Calculated properties

Within scalar-relativistic LDA, a pair of neutral Xe and Cs atoms in vacuum (lowest-energy state found, with respect to the isolated atoms) (remark: not checked against measurements) is found to have an interaction energy (1.4 Å apart) of 92.43 eV, an interaction energy (1.5 Å apart) of 68.38 eV, an interaction energy (1.6 Å apart) of 51.35 eV, an interaction energy (1.8 Å apart) of 28.30 eV, an interaction energy (2 Å apart) of 15.48 eV and an interaction energy (2.2 Å apart) of 8.442 eV. Within scalar-relativistic Hartree-Fock, a pair of neutral K and V atoms in vacuum (lowest-energy state found, with respect to the isolated atoms) (remark: not checked against measurements) is found to have an interaction energy (0.5 Å apart) of 902.6 eV, an interaction energy (0.6 Å apart) of 536.0 eV, an interaction energy (0.7 Å apart) of 321.3 eV, an interaction energy (0.8 Å apart) of 195.2 eV, an interaction energy (0.9 Å apart) of 125.7 eV and an interaction energy (1 Å apart) of 85.86 eV. Within scalar-relativistic PBE0, a pair of neutral Nb and Sn atoms in vacuum (lowest-energy state found, with respect to the isolated atoms) (remark: not checked against measurements) is found to have an interaction energy (0.8 Å apart) of 592.5 eV, an interaction energy (0.9 Å apart) of 365.1 eV, an interaction energy (1 Å apart) of 235.0 eV, an interaction energy (1.1 Å apart) of 155.7 eV, an interaction energy (1.2 Å apart) of 104.4 eV and an interaction energy (1.3 Å apart) of 70.32 eV. a pair of neutral Ar and Mn atoms in vacuum (lowest-energy state found, with respect to the isolated atoms) was studied in scalar-relativistic MP2 (remark: not checked against measurements), where its interaction energy (1.2 Å apart) equals 33.07 eV, its interaction energy (1.3 Å apart) equals 22.72 eV, its interaction energy (1.4 Å apart) equals 16.40 eV, its interaction energy (1.5 Å apart) equals 11.58 eV, its interaction energy (1.6 Å apart) equals 8.302 eV and its interaction energy (1.8 Å apart) equals 4.406 eV. Within scalar-relativistic r²SCAN, an isolated pair of neutral Cr and Nb atoms (lowest electronic state found, relative to the separate atoms) (remark: not checked against measurements) is found to have an interaction energy (0.6 Å apart) of 920.8 eV, an interaction energy (0.7 Å apart) of 525.8 eV, an interaction energy (0.8 Å apart) of 293.2 eV, an interaction energy (0.9 Å apart) of 166.3 eV, an interaction energy (1 Å apart) of 95.78 eV and an interaction energy (1.1 Å apart) of 55.02 eV. Within scalar-relativistic PBE0, an isolated pair of neutral Xe and Ir atoms (lowest electronic state found, relative to the separate atoms) (remark: not checked against measurements; lacks spin-orbit coupling, which matters here) is found to have an interaction energy (1.2 Å apart) of 138.8 eV, an interaction energy (1.3 Å apart) of 89.98 eV, an interaction energy (1.4 Å apart) of 58.13 eV, an interaction energy (1.5 Å apart) of 37.55 eV, an interaction energy (1.6 Å apart) of 24.16 eV and an interaction energy (1.8 Å apart) of 9.706 eV. a pair of neutral Be and Nb atoms in vacuum (lowest-energy state found, with respect to the isolated atoms) was studied in scalar-relativistic PBE0 (remark: not checked against measurements), where its interaction energy (0.8 Å apart) equals 84.90 eV, its interaction energy (0.9 Å apart) equals 52.60 eV, its interaction energy (1 Å apart) equals 32.51 eV, its interaction energy (1.1 Å apart) equals 20.29 eV, its interaction energy (1.2 Å apart) equals 13.01 eV and its interaction energy (1.3 Å apart) equals 8.717 eV. Within scalar-relativistic MP2, a pair of neutral Sr and Ba atoms in vacuum (lowest-energy state found, with respect to the isolated atoms) (remark: not checked against measurements) is found to have an interaction energy (3.25 Å apart) of 1.417 eV and an interaction energy (3.5 Å apart) of 0.796 eV. Within scalar-relativistic ωB97M-V, a pair of neutral He and Rb atoms in vacuum (lowest-energy state found, with respect to the isolated atoms) (remark: not checked against measurements) is found to have an interaction energy (0.3 Å apart) of 657.5 eV, an interaction energy (0.35 Å apart) of 475.2 eV, an interaction energy (0.4 Å apart) of 354.3 eV, an interaction energy (0.45 Å apart) of 267.8 eV, an interaction energy (0.5 Å apart) of 204.0 eV and an interaction energy (0.6 Å apart) of 122.0 eV. Within scalar-relativistic r²SCAN, a pair of neutral Mn and Cu atoms in vacuum (lowest-energy state found, with respect to the isolated atoms) (remark: not checked against measurements) is found to have an interaction energy (0.25 Å apart) of 7803.1 eV, an interaction energy (0.3 Å apart) of 5042.0 eV, an interaction energy (0.35 Å apart) of 3440.9 eV, an interaction energy (0.4 Å apart) of 2431.7 eV, an interaction energy (0.45 Å apart) of 1673.1 eV and an interaction energy (0.5 Å apart) of 1168.7 eV. Within scalar-relativistic r²SCAN, a pair of neutral Kr and La atoms in vacuum (lowest-energy state found, with respect to the isolated atoms) (remark: not checked against measurements; r2SCAN's free La atom has a configuration that isn't the lowest in CCSD(T)) is found to have an interaction energy (1.8 Å apart) of 15.76 eV, an interaction energy (2 Å apart) of 8.077 eV, an interaction energy (2.2 Å apart) of 4.153 eV, an interaction energy (2.4 Å apart) of 2.020 eV, an interaction energy (2.6 Å apart) of 0.941 eV and an interaction energy (2.8 Å apart) of 0.425 eV. an isolated pair of neutral V and Y atoms (lowest electronic state found, relative to the separate atoms) was studied in scalar-relativistic MP2 (remark: not checked against measurements), where its interaction energy (0.35 Å apart) equals 4214.7 eV, its interaction energy (0.4 Å apart) equals 2895.1 eV, its interaction energy (0.45 Å apart) equals 2066.2 eV, its interaction energy (0.5 Å apart) equals 1519.5 eV, its interaction energy (0.6 Å apart) equals 867.2 eV and its interaction energy (0.7 Å apart) equals 516.6 eV.